crystal	symmetry	case	functional	remark	result
indium bismuthide	P4/nmm, tetragonal	(110)-plane biaxial strain: +1.6%	WC	doubtful: the k-mesh, or the interpolation on it, may be too coarse	mean density of states in a window of roughly ±0.2 eV centred on EF 0.264 states/eV per atom; average Fermi velocity 5.722 10⁵ m/s
Au2Ag2Ga	P4/mbm, tetragonal	under uniaxial strain of -1% in the [110] direction	DFT (PBEsol)	-	mean atomic volume 17.9 Å³/atom